[RPBE] Ga diffusion along the coincidence-site-lattice interface between Rh(111) and Al-terminated α-Al2O3(0001), matched at 3:1 surface cells, rotated by 30°, Al2O3 strained by -2.2% and -2.2% (remark: the same calculation in r2SCAN missed its lab check; an idealized interface; the cell's two interfaces act on each other across the thin layer): migration barrier of the pair of substitutional Ga and a vacancy on Rh sites (along [-101]) = 1.37 eV, migration barrier of the pair of substitutional Ga and a vacancy on Rh sites (along [1-21]) = 1.37 eV